First-principles data

Task: estimate the PBE result for a (11-20)-oriented hexagonal Fe2AsI surface (P-6m2) (7.5 Å thick film).
Answer: magnetic moment 1.3 μB per atom

Q: What does PBEsol give for a (001)-oriented tetragonal Bi2Fe2CuAu surface (P-4m2) (22.7 Å thick film)?
A: The magnetic moment is 0.9 μB per atom.

Q: What does PBEsol give for a (11-20)-oriented trigonal Mo2Fe surface (P-3m1) (10.9 Å thick film)?
A: The magnetic moment is 0.8 μB per atom.

Task: estimate the PBE result for monoclinic AuNi2 (C2/m).
Answer: magnetic moment 0.4 μB per atom

Task: estimate the PBE result for a (100)-oriented monoclinic Cu4AgCo2 surface (C2/m) (10.5 Å thick film).
Answer: magnetic moment 0.5 μB per atom

Task: estimate the optB88-vdW result for MgMnRh4O8 (F-43m).
Answer: magnetic moment 0.4 μB per atom

Task: estimate the PBEsol result for the (11-20) surface of RhCo (R-3m) (6.5 Å film).
Answer: magnetic moment 1.3 μB per atom

Task: estimate the PBEsol result for a (001)-cut slab of NiMo (~11 Å slab cut parallel to {001} of the tetragonal parent structure, with W occupying the outermost Mo sites).
Answer: magnetic moment 0.0 μB per atom

Task: estimate the rev-vdW-DF2 result for a 2D sheet of monoclinic NbCrS2Se2 (P2/m) (2 monolayers).
Answer: magnetic moment 0.4 μB per atom

Task: estimate the r2SCAN result for a (010)-oriented orthorhombic Co2Pd4Si3 surface (Amm2) (20.6 Å thick film).
Answer: magnetic moment 0.2 μB per atom

Q: What does r2SCAN give for rhombohedral AlMn2VO6 (R3) (remark: not the ground state)?
A: The magnetic moment is 1.0 μB per atom.

Task: estimate the PBEsol result for rutile VO2 (P42/mnm).
Answer: magnetic moment 0.3 μB per atom

Task: estimate the r2SCAN result for hexagonal CoMg2 (P6222).
Answer: magnetic moment 0.4 μB per atom

Task: estimate the revPBE result for a (110)-oriented tetragonal PdCoFe2 surface (P4/mmm) (7.6 Å thick film).
Answer: magnetic moment 2.0 μB per atom

Q: What does r2SCAN give for the (100) surface of Pt3Ni4 (C2/m) (10.7 Å film)?
A: The magnetic moment is 0.7 μB per atom.

Q: What does WC give for FeIrCo12 (R-3)?
A: The magnetic moment is 1.6 μB per atom.